First-principles data

SrZn2 (P6/mmm), Ag substituting for Zn, 1 in 24 by PET-OMat-S (machine-learned potential) -> substitutional energy -0.12 eV
MgPt5Ga (#123), Ga-site In (InGa), 1/4 substitution by r2SCAN -> substitutional energy 0.89 eV
RbK2Ag3Sb2 (R-3m), Zn substituting for Ag, 1 in 12 by PET-OMat-S (machine-learned potential) -> substitutional energy 0.33 eV
Ca5NbN4F2 (#38), Nb-site Bi (BiNb), 1/4 substitution by optPBE-vdW (remark: doubtful: it includes the strain energy of another functional's geometry) -> substitutional energy 4.85 eV
Ba2Zn2Al (#12), Zn-site Au (AuZn) (9-fold site), 1/12 substitution by HSE06 (remark: doubtful: it relaxed to a cell whose proportions differ from the given one's by over 8%) -> substitutional energy -1.07 eV
HfCuSn (#157), Cu-site Zn (ZnCu), 1/9 substitution by PET-MAD-S 1.6 (machine-learned potential) -> substitutional energy 0.35 eV
Nb7Pt (#166), Pt-site Au (AuPt), 1/4 substitution by PBEsol -> substitutional energy 1.20 eV
Sc4Rh7Ge6 (#229), Sc-site Nb (NbSc), 1/8 substitution by r2SCAN+D3(BJ)+SOC -> substitutional energy 1.92 eV
HfNbN2 (P-6m2), B substituting for N (next to 3 Hf and 3 Nb), 1 in 24 by PBEsol (remark: doubtful: two programs disagree under PBEsol) -> substitutional energy 2.22 eV
rocksalt tin monoselenide (#225), Sn-site Lu (LuSn), 1/16 substitution by HSE06 (remark: doubtful) -> substitutional energy -3.02 eV
Pd4Zn2GaSn (#123), Zn-site Ni (NiZn) (14-fold site), 1/8 substitution by HSE06 -> substitutional energy 0.57 eV
hP12-tungsten diboride (#194), W-site Ir (IrW), 1/16 substitution by PBEsol -> substitutional energy 1.80 eV
PtPd3P (#12), Pt-site Ag (AgPt), 1/6 substitution by r2SCAN+SOC (remark: doubtful: it includes the strain energy of another functional's geometry) -> substitutional energy 0.55 eV
Sn3Ge8Si (#25), Sn-site P (PSn) (next to 2 Si and 2 Sn), 1/12 substitution by PET-OMAD-S (machine-learned potential) -> substitutional energy -0.08 eV
Ta2V3Mo (R-3m), Zr substituting for V, 1 in 12 by SevenNet-l3i5 (machine-learned potential) -> substitutional energy 1.16 eV
SrBi2ZrO6 (#146), Bi-site Sb (SbBi) (site 2 of 2), 1/8 substitution by LDA (remark: doubtful: it includes the strain energy of another functional's geometry) -> substitutional energy 0.42 eV
GaAl4P2As3 (#8), Al-site Zn (ZnAl) (site 3 of 4), 1/12 substitution by r2SCAN -> substitutional energy 1.52 eV
AuGeAs2 (#122), Au-site Ga (GaAu), 1/8 substitution by r2SCAN+SOC (remark: doubtful: it includes the strain energy of another functional's geometry) -> substitutional energy -1.07 eV
silver chromium thiophosphate (#13), Ag-site Cd (CdAg), 1/4 substitution by r2SCAN+rVV10 (remark: not the ground state) -> substitutional energy -0.55 eV
geikielite (magnesium titanate) (#148), Ti-site Ir (IrTi), 1/8 substitution by MACE-MPA-0 (machine-learned potential) -> substitutional energy 7.92 eV
MgHgZnTe3 (#8), Hg-site Bi (BiHg), 1/6 substitution by vdW-DF2 (remark: doubtful: it includes the strain energy of another functional's geometry) -> substitutional energy 0.79 eV
Nb3WMo4 (P4/mmm), V substituting for W, 1 in 4 by TM (remark: doubtful: it includes the strain energy of another functional's geometry) -> substitutional energy -0.01 eV
Ga2Al6N7P (P3m1), Hg substituting for Al (site 6 of 6), 1 in 18 by PBEsol -> substitutional energy 3.92 eV
monoclinic AlNbO4 (C2/m), Au substituting for Nb, 1 in 6 by HSE06 (remark: doubtful: two programs disagree under PBEsol) -> substitutional energy 13.47 eV